r2SCAN+rVV10 gives CdBeS2 (Pna21) a shear elastic modulus of 34 GPa and a Young modulus of 89 GPa.

Boltzmann equation in r2SCAN, with Mg's mass set to 9 predicts that chalcopyrite MgSnAs2 (I-42d) (temperature: 300, mass of: Mg, mass: 9.0) has an average lattice thermal conductivity at 300 K (BTE, r2SCAN) with the atomic mass of one element changed of 14.07 W/m-K, a maximum directional κ_L at 300 K from the r2SCAN phonon Boltzmann transport equation with one element's mass modified of 14.49 W/m-K, a smallest principal component of the lattice thermal conductivity tensor at 300 K from the Boltzmann transport equation with r²SCAN and a modified mass for one element of 13.86 W/m-K, a κ_lat anisotropy ratio (max/min) at 300 K from the r2SCAN phonon BTE with mass substitution on a single element of 1.04, an isotopically pure average lattice thermal conductivity at 300 K (r2SCAN, BTE, one element's mass changed) of 14.46 W/m-K and a r²SCAN BTE mode-averaged phonon linewidth normalized by frequency at 300 K with mass substitution on one element of 0.50 %.

MPB, on r2SCAN with the gap of HSE06 gives Zn2GeO4 (R-3) a shortest anomalous-dispersion wavelength λ_min of a waveguide of 746 nm.

r2SCAN+rVV10 predicts that tetragonal Na2[B(OH)4]Cl (No. 129) has an E_f of -1.74 eV/atom.

Boltzmann equation in the hybrid HSE06 gives Ca2Sb2O7 (Fd-3m) an off-diagonal share of the lattice thermal conductivity at 300 K in an HSE06 BTE calculation of 4.40 %, an anisotropy factor κ_lat(max)/κ_lat(min) at T = 300 K from the BTE with the HSE06 hybrid functional of 1.00, a smallest eigenvalue of κ_lat (HSE06, phonon BTE, T = 300 K) of 11.04 W/m-K, a mean relative phonon linewidth at 300 K (HSE06) of 1.2 % and a directionally averaged HSE06 κ_L at 300 K of 11.04 W/m-K.

r2SCAN+rVV10 predicts that monoclinic NaLa5Mg4W4O24 (No. 8) has an E_f of -3.09 eV/atom.

r2SCAN, from the Fermi surface gives Li2PdGa (F-43m) a ⟨ω_p⟩ of 7.60 eV.

the bands' velocities (r2SCAN, with PBEsol's spin-orbit correction) predicts that Li2Pd3Au7 (Fmmm) has an unscreened plasma frequency ω_p from the r²SCAN functional of 5.44 eV.

DFT-PBEsol gives orthorhombic Sc3GeS2 (No. 71) a ρ of 4.15 g/cm³, an energy above the lowest-energy combination of other phases of 4 meV per atom and a DOS at E_F of 0.31 per eV per atom.

DFT-HSE06 predicts that monoclinic Mg3SeS2 (No. 9) has a calculated smallest direct gap of 4.10 eV.

DFT-r2SCAN predicts that the (011) facet of orthorhombic Ca5Ga6O14 (calcium gallium oxide) (No. 36) has a specific surface energy of 1.24 J m⁻².

DFT-r2SCAN gives monoclinic Ca2Ti3O8 (calcium titanium oxide) (No. 12) a high-frequency dielectric constant ε_∞ (r2SCAN) of 4.46.